Q: What does LDA+SOC give for the (001) surface plane of rubidium (Rb) (I4/mmm) (10.7 Å film) (remark: doubtful)?
A: The density of states N(E) averaged over approximately E_F ± 0.2 eV is 1.197 states/eV per atom.

Task: estimate the hybrid DFT (HSE06) result for the (11-20) surface of HfTaB4 (P6/mmm) (6.2 Å film).
Answer: density of states N(E) averaged over approximately E_F ± 0.2 eV 0.213 states/eV per atom

Q: What does HISS give for the (11-20) surface of Mg4PtSi2 (R-3m) (6.6 Å film)?
A: The density of states N(E) averaged over approximately E_F ± 0.2 eV is 0.308 states/eV per atom.

Q: What does TM give for Sr3RhIn3Sn2 (P-62m)?
A: The density of states N(E) averaged over approximately E_F ± 0.2 eV is 0.660 states/eV per atom.

Q: What does DFT (PBEsol) give for the (100) surface of CaMnSb2 (P4/nmm) (6.4 Å film) (remark: not the ground state)?
A: The density of states N(E) averaged over approximately E_F ± 0.2 eV is 0.558 states/eV per atom, the spin polarisation near the Fermi level is -14.79 % and the maximum site-projected spin moment is 2.410 μB.

Task: estimate the DFT (r2SCAN) result for the Rh2ZnB (110) surface (Cmcm) (8.4 Å film).
Answer: density of states N(E) averaged over approximately E_F ± 0.2 eV 0.401 states/eV per atom

Task: estimate the WC result for the Ru3CuAl2 (11-20) surface (P-3m1) (4.2 Å film).
Answer: density of states N(E) averaged over approximately E_F ± 0.2 eV 1.286 states/eV per atom

Q: What does PBEsol+D3(BJ)-ATM give for VAu (P21/m)?
A: The density of states N(E) averaged over approximately E_F ± 0.2 eV is 0.749 states/eV per atom and the ⟨v_F⟩ is 3.275 10⁵ m/s.

Task: estimate the DFT (PBEsol) result for the Hf5C4N (001) surface (I4/m) (6.9 Å film).
Answer: density of states N(E) averaged over approximately E_F ± 0.2 eV 0.190 states/eV per atom

Q: What does DFT (r2SCAN) give for the Zr4WZn3 (110) surface (P4/mmm) (4.7 Å film)?
A: The density of states N(E) averaged over approximately E_F ± 0.2 eV is 0.957 states/eV per atom.

Task: estimate the HISS result for the Ba2AuCu (110) surface (Amm2) (9.7 Å film).
Answer: density of states N(E) averaged over approximately E_F ± 0.2 eV 0.628 states/eV per atom

Task: estimate the DFT (r2SCAN) result for the Ta2NbRu3 (110) surface (P4/mmm) (8.6 Å film) (remark: doubtful).
Answer: density of states N(E) averaged over approximately E_F ± 0.2 eV 0.556 states/eV per atom

Task: estimate the optB88-vdW result for the Rh3In (001) surface (Pmmn) (9.5 Å film).
Answer: density of states N(E) averaged over approximately E_F ± 0.2 eV 1.331 states/eV per atom

Q: What does DFT (PBEsol) give for the Fe2Al (0001) surface (P-3m1) (10.2 Å film)?
A: The density of states N(E) averaged over approximately E_F ± 0.2 eV is 0.564 states/eV per atom, the spin polarisation near the Fermi level is -18.69 %, the maximum site-projected spin moment is 2.385 μB, the E_MCA (positive: easy axis, negative: easy plane) is -0.047 meV/atom and the orbital magnetic moment of the most magnetic element is 0.052 μB.

Q: What does r2SCAN+SOC give for the Zn2Ga2Al3 (100) surface (C2/m) (11.4 Å film)?
A: The density of states N(E) averaged over approximately E_F ± 0.2 eV is 0.358 states/eV per atom.

Task: estimate the DFT (PBEsol) result for the PdSn (10-10) surface (P63/mmc) (3.5 Å film).
Answer: density of states N(E) averaged over approximately E_F ± 0.2 eV 0.575 states/eV per atom

Task: estimate the DFT (r2SCAN) result for Zr3Ti2Zn (P4/mmm).
Answer: density of states N(E) averaged over approximately E_F ± 0.2 eV 1.304 states/eV per atom

Q: What does hybrid DFT (HSE06) give for SrPt2SnAs (P21/m)?
A: The density of states N(E) averaged over approximately E_F ± 0.2 eV is 0.348 states/eV per atom.

Q: What does r2SCAN-L give for CaMg5Cu2 (Immm)?
A: The density of states N(E) averaged over approximately E_F ± 0.2 eV is 0.479 states/eV per atom.

Task: estimate the rMS-RPBEl result for Ni5Ga2Sb (I4/mmm) (remark: doubtful: the average over energy may be far from the value at the Fermi level itself, and can even change the other way).
Answer: density of states N(E) averaged over approximately E_F ± 0.2 eV 0.533 states/eV per atom

Q: What does MS1 give for ordered TiIn0.8Al0.2 (P4/mmm)?
A: The density of states N(E) averaged over approximately E_F ± 0.2 eV is 0.705 states/eV per atom.

Task: estimate the HSE06+D3(BJ) result for a two-dimensional structure of MoReS3Te (Pmn21) (1 layer) (remark: doubtful: the differences between the cells may be largely numerical noise or rounding).
Answer: density of states N(E) averaged over approximately E_F ± 0.2 eV 0.466 states/eV per atom

Q: What does DFT (r2SCAN) give for Hf2IrPd (Cmcm)?
A: The density of states N(E) averaged over approximately E_F ± 0.2 eV is 0.610 states/eV per atom.

Q: What does hybrid DFT (HSE06) give for the Sc3As2S (10-10) surface (P-3m1) (6.5 Å film)?
A: The density of states N(E) averaged over approximately E_F ± 0.2 eV is 0.704 states/eV per atom.

Task: estimate the DFT (PBEsol) result for CaPdBi (F-43m).
Answer: density of states N(E) averaged over approximately E_F ± 0.2 eV 0.709 states/eV per atom, ⟨v_F⟩ 4.718 10⁵ m/s, shear modulus (VRH average) 25.13 GPa, polycrystalline Young's modulus (Hill) 66.72 GPa, elastic stiffness coefficient c11 109.8 GPa and elastic stiffness coefficient c12 41.74 GPa

Task: estimate the MS1 result for a slab cut parallel to the (100) plane of Ti2RuSi2 (about 9 Å thick (on the ordered crystal's own axes), with Hf for the outermost Ti).
Answer: density of states N(E) averaged over approximately E_F ± 0.2 eV 0.564 states/eV per atom

Q: What does DFT (PBEsol) give for the Fe5Sb4 (110) surface (I4/m) (19.6 Å film)?
A: The density of states N(E) averaged over approximately E_F ± 0.2 eV is 0.979 states/eV per atom, the spin polarisation near the Fermi level is -32.61 % and the maximum site-projected spin moment is 2.084 μB.

Q: What does DFT (r2SCAN) give for the Cu3Au-type PtNi3 (111) surface (8.3 Å film)?
A: The density of states N(E) averaged over approximately E_F ± 0.2 eV is 0.919 states/eV per atom, the spin polarisation near the Fermi level is -75.98 %, the maximum site-projected spin moment is 0.941 μB and the orbital magnetic moment of the most magnetic element is 0.039 μB.

Task: estimate the rev-vdW-DF2 result for the Ti2Pt3 (010) surface (Cmcm) (4.7 Å film).
Answer: density of states N(E) averaged over approximately E_F ± 0.2 eV 0.871 states/eV per atom

Q: What does DFT (r2SCAN) give for the MoFe2Pt3 (101) surface (P4/mmm) (10.5 Å film)?
A: The density of states N(E) averaged over approximately E_F ± 0.2 eV is 0.700 states/eV per atom, the spin polarisation near the Fermi level is -36.25 % and the maximum site-projected spin moment is 3.353 μB.

Task: estimate the r2SCAN+SOC result for the Rh5In6 (001) surface (Immm) (13.6 Å film).
Answer: density of states N(E) averaged over approximately E_F ± 0.2 eV 0.411 states/eV per atom

Task: estimate the DFT (PBEsol) result for a slab cut parallel to the (100) plane of CaIrSn (about 11 Å thick (on the ordered crystal's own axes), with La for the outermost Ca).
Answer: density of states N(E) averaged over approximately E_F ± 0.2 eV 0.548 states/eV per atom